DFT results

AlN(0001), with three F for every four top Al atoms, C atom (bonded to 3 H and Ga) of intact adsorbed GaMe3, coverage 1.00 per nm²; r2SCAN+rVV10 (remark: the slab has an unscreened polarization field; at best metastable, as a reacted form is lower; a bond of the surface opens); carbon–hydrogen bond length 1.09 angstrom; carbon–gallium bond length 1.92 angstrom; z coordinate relative to the highest non-hydrogen atom of the slab without adsorbate 2.7 angstrom
bare β-Si3N4(10-10), C atom (bonded to 3 H and Si; C-Si 1.86 Å) of intact adsorbed SiMe3Cl, coverage 0.76 per nm²; r2SCAN+rVV10 (remark: at best metastable, as a reacted form is lower); carbon–hydrogen bond length 1.09 angstrom; z coordinate relative to the highest non-hydrogen atom of the slab without adsorbate 5.2 angstrom
Cu2O(111) (clean surface), C atom (in CH3; bonded to 3 H, and to O of the surface) of reacted GaMe3 (split into C2H6Ga (on O) and CH3O (with O from the slab, with no bond to the surface)), adsorption density 0.81 nm⁻²; r2SCAN+rVV10 (remark: another termination may be more stable; the surface is metastable, as it has a lower form; includes a rearrangement of the slab; other products may be lower); carbon–hydrogen bond length 1.09 angstrom; C(adsorbate)-O(surface) bond distance 1.43 angstrom; z coordinate relative to the highest non-hydrogen atom of the slab without adsorbate 2.1 angstrom
bare Cu(100) surface, C atom (bonded to 2 H and 2 C; one of 2 alike) of intact adsorbed Ru(EtCp)2, adsorption density 0.99 nm⁻²; r2SCAN+rVV10 (remark: partly dissociated, with a bond stretched by over 18%); carbon–hydrogen bond length 1.10 angstrom; shortest C–C bond length 1.50 angstrom; upper end of the C–C bond-length range 1.53 angstrom; z coordinate relative to the highest non-hydrogen atom of the slab without adsorbate 2.8 angstrom
am-HfO2 with a surface OH concentration of 6.7 per nm², C atom (in a molecule with no bond to the surface; bonded to H, N and C; one of 2 alike) of intact adsorbed pyrrole, adsorption density 0.84 nm⁻²; r2SCAN+rVV10 (remark: one small patch, and a learned potential made the glass); carbon–hydrogen bond length 1.08 angstrom; carbon–nitrogen bond length 1.37 angstrom; carbon–carbon bond length 1.37 angstrom; z coordinate relative to the highest non-hydrogen atom of the slab without adsorbate -0.6 angstrom
clean (100) facet of the cubic polymorph of TaN (distorted structure), C atom (bonded to H and 2 C, and to Ta of the surface; C-C 1.49 Å, C-surface Ta 2.29 Å; one of 2 alike) of intact adsorbed benzene, adsorption density 0.65 nm⁻²; r2SCAN+rVV10 (remark: the thin slab distorts; the surface is metastable, as it has a lower form); carbon–hydrogen bond length 1.09 angstrom; z coordinate relative to the highest non-hydrogen atom of the slab without adsorbate 1.6 angstrom
clean diamond C(100)(2×1), symmetric-dimer reconstruction, C atom (in C2H5S; bonded to 3 H and C) of reacted EtSH (split into C2H5S (on C) and H (on C)), adsorption density 0.99 nm⁻²; r2SCAN+rVV10 (remark: other products may be lower); carbon–hydrogen bond length 1.09 angstrom; carbon–carbon bond length 1.52 angstrom; z coordinate relative to the highest non-hydrogen atom of the slab without adsorbate 3.6 angstrom
hydroxyl-covered β-Ga2O3(010) slab with 5.8 terminal and 5.8 bridging OH per nm² of surface, C atom (in CH3O3S; bonded to 3 H and S) of the adsorbed product of the step OH* + MeSO3H → O3SMe* + H2O, adsorption density 0.73 nm⁻²; r2SCAN+rVV10 (remark: the product may have lower forms); carbon–hydrogen bond length 1.09 angstrom; carbon–sulfur bond length 1.76 angstrom; z coordinate relative to the highest non-hydrogen atom of the slab without adsorbate 2.0 angstrom
bare GaAs(110), C atom (bonded to H and 2 C; one of 2 alike) of intact adsorbed MgCp2, coverage 0.74 per nm²; r2SCAN+rVV10 (remark: partly dissociated, with a bond stretched by over 18%); carbon–hydrogen bond length 1.08 angstrom; shortest C–C bond length 1.38 angstrom; upper end of the C–C bond-length range 1.44 angstrom; z coordinate relative to the highest non-hydrogen atom of the slab without adsorbate 2.0 angstrom